First-principles data

When CuAlTe$_2$ [I$\bar{4}$2d, No. 122] is calculated with MPB, on r2SCAN with the gap of HSE06, the minimum waveguide pitch (two guides, λ = 1550 nm) is 1315 nm. When Ag3PS4 [Pmn21] is calculated with MPB, on r2SCAN with the gap of HSE06, the minimum waveguide pitch (two guides, λ = 1550 nm) is 1609 nm. When InSe [R3m] is calculated with MPB, on r2SCAN with the gap of HSE06, the minimum waveguide pitch (two guides, λ = 1550 nm) is 1278 nm. When Cu$_2$InAlSeS$_3$ [P1, No. 1] is calculated with MPB, on r2SCAN with the gap of HSE06, the minimum waveguide pitch (two guides, λ = 1550 nm) is 1535 nm. When InGaN$_2$ [Pmc2$_1$, No. 26] is calculated with MPB, on r2SCAN with the gap of HSE06, the minimum waveguide pitch (two guides, λ = 1550 nm) is 1668 nm. We ran MPB, on r2SCAN+rVV10 with the gap of HSE06 on MgIn$_2$Te$_4$ [I$\bar{4}$, No. 82] and found that its minimum waveguide pitch (two guides, λ = 1550 nm) is 1349 nm. We ran MPB, on r2SCAN with the gap of HSE06 on GaS [R3m, No. 160] and found that its minimum waveguide pitch (two guides, λ = 1550 nm) is 1586 nm. When In$_5$As$_3$Se$_3$ [Pmm2, No. 25] is calculated with MPB, on r2SCAN+rVV10 with the gap of HSE06, the minimum waveguide pitch (two guides, λ = 1550 nm) is 1209 nm. When GaAl3P4 [P-43m] is calculated with MPB, on r2SCAN with the gap of HSE06, the minimum waveguide pitch (two guides, λ = 1550 nm) is 1364 nm. When Mg$_3$ZnO$_4$ [Pm$\bar{3}$m, No. 221] (gap: HSE06, wavelength: 1550, height: 310) is calculated with MPB, on r2SCAN with the gap of HSE06, the minimum waveguide pitch (two guides, λ = 1550 nm) is 3420 nm. We ran MPB, on r2SCAN with the gap of HSE06 on NaBeSb [P6$_3$/mmc, No. 194] and found that its minimum waveguide pitch (two guides, λ = 1550 nm) is 1162 nm. We ran MPB, on r2SCAN with the gap of HSE06 on chalcopyrite CuAlSe$_2$ and found that its minimum waveguide pitch (two guides, λ = 1550 nm) is 1580 nm. We ran MPB, on r2SCAN+rVV10 with the gap of HSE06 on AgMgGaSe$_3$ [Cm, No. 8] and found that its minimum waveguide pitch (two guides, λ = 1550 nm) is 1622 nm. When CuAlGeS$_4$ [I$\bar{4}$, No. 82] is calculated with MPB, on r2SCAN with the gap of HSE06, the minimum waveguide pitch (two guides, λ = 1550 nm) is 1711 nm. When AgCuZnSiTe$_4$ [I$\bar{4}$, No. 82] is calculated with MPB, on r2SCAN with the gap of HSE06, the minimum waveguide pitch (two guides, λ = 1550 nm) is 1145 nm. We ran MPB, on r2SCAN with the gap of HSE06 on MgBe$_2$Te$_3$ [Cc, No. 9] and found that its minimum waveguide pitch (two guides, λ = 1550 nm) is 1610 nm. We ran MPB, on r2SCAN+rVV10 with the gap of HSE06 on Ag$_2$CdSiSeS$_3$ [Pc, No. 7] and found that its minimum waveguide pitch (two guides, λ = 1550 nm) is 1649 nm. We ran MPB, on r2SCAN with the gap of HSE06 on Zn4Si2O7(OH)2·H2O [Imm2] and found that its minimum waveguide pitch (two guides, λ = 1550 nm) is 5414 nm. When Au$_8$GeS$_6$ [Pna2$_1$, No. 33] is calculated with MPB, on r2SCAN with the gap of HSE06, the minimum waveguide pitch (two guides, λ = 1550 nm) is 1181 nm. When NaBeAs [P6$_3$/mmc, No. 194] is calculated with MPB, on r2SCAN with the gap of HSE06, the minimum waveguide pitch (two guides, λ = 1550 nm) is 1349 nm. When AlSiTe [R-3m] is calculated with MPB, on r2SCAN with the gap of HSE06, the minimum waveguide pitch (two guides, λ = 1550 nm) is 1263 nm.